First-principles data

[r²SCAN] HfO2 (#137), point defect Na_i (remark: this charge state isn't settled): nearest-neighbour Na–O distance, charge state -1 = 2.13 Å
[r²SCAN] skutterudite LaOs4Sb12, structure optimized with r2SCAN: ballistic conductance per unit area across the (001) plane = 0.200 ×10¹⁵ S/m², ballistic conductance per unit area across the (110) plane = 0.208 ×10¹⁵ S/m², ballistic conductance per unit area across the (111) plane = 0.214 ×10¹⁵ S/m²
[CCSD(T)//ωB97X-D3(BJ)] gas-phase dissociative ionization e⁻ + n-C6H14 → nPr⁺ (rearranged) + nPr + 2 e⁻, parent molecule: hexane: thermochemical onset at 0 K = 11.03 eV
[r²SCAN] Si at the [1-100](11-23) STGB in hcp Ru (tilt axis [1-100], boundary plane (11-23)), Ru substitutional site, 1.2 Å off the boundary plane, 1 solute/0.83 nm² (remark: this method missed its lab check): energy of the segregated solute minus that of the solute on a substitutional site in bulk Ru = -1.00 eV
[DD-RSH-CAM] wurtzite BeO (P63mc), S on O's site (remark: the host's gap may be too wide): transition level ε(2+/0) measured from the VBM = 2.94 eV, transition level ε(2+/0) measured down from the CBM = 8.73 eV, transition level ε(0/2−) measured from the VBM = 10.43 eV, transition level ε(0/2−) measured down from the CBM = 1.24 eV
[DD-PBE0] H_i defect in amorphous In-Ga-Zn oxide, cation ratio In:Ga:Zn = 4:1:1, sample #7 (174 atoms), Fermi level at the CBM, relative to ½H2 (remark: a learned potential made the glass; not checked against measurements; corrected for the glass's own relaxation): minimum formation energy among the sites for charge +1 = -0.93 eV
[r2SCAN with HSE06 band edges] YAG (Y3Al5O12) (Ia-3d), C on O's site, in the growth that favours it most, with chemical potentials relative to the elements of 0 eV for C and -5.36 eV for O (remark: an unsure finite-size correction; not checked against measurements): E_form at the VBM (q = +4) = -6.58 eV, E_form at the VBM (q = +3) = -4.07 eV
[RPBE//rev-vdW-DF2] the reaction TiI4* + Al* → TiI3* + AlI* on Al-terminated Al3Ti(110) (remark: this method puts whole depositions too far uphill): ΔE_rxn (species adsorbed separately) = -0.42 eV
[GGA-PBEsol] α-Al2O3 (#167), point defect Pb_Al, in the q = +1 charge state: d_Pb–O (3 nearest O) = 2.03 Å, Pb–O stretching force constant for the 3 nearest O neighbors = 15.6 eV/Å², d(Pb–O) for the 4th–6th nearest O atoms = 2.20 Å, k_stretch(Pb–O) for the 4th–6th nearest O = 6.2 eV/Å²
[LC-ωPBE-D3(BJ)/SMD//B3LYP-D4] Ge–Si bond cleavage in GeH(SiH3)F-SiH3 (a cluster model of SiGe) by OH⁻ in aqueous solution, 1 M etchant, 3 more waters treated explicitly, associative channel (remark: this method missed its lab check): G_rel of the reactant complex (RC) at 25 °C, with the infinitely separated reactants set to zero = 36.8 kJ/mol, ΔG of the first intermediate (adduct) vs. separated reactants at 25 °C = -5.9 kJ/mol, ΔG(separated reactants → Int2) at 25 °C, with the bond cleaved and a new substituent on the central atom = 102.2 kJ/mol, free energy of the third activated complex (H transfer) relative to the sum of the individual reactant free energies at 25 °C = 100.1 kJ/mol, G_rel of the product complex (25 °C, reference: infinitely separated reactants) = -19.7 kJ/mol
[optB88-vdW//r2SCAN+rVV10] TiN(111) terminated by a full O overlayer where the next N plane would sit, with one H per three O, Hf(NO3)4 adsorbed, surface cell area 0.93 nm² (remark: not checked against measurements; includes a rearrangement of the surface): non-dissociative adsorption energy (negative if bound) = -1.99 eV
[r²SCAN] [1-210](10-11) STGB of hcp Os: radius of the largest empty sphere, measured to the nearest atom center = 1.92 Å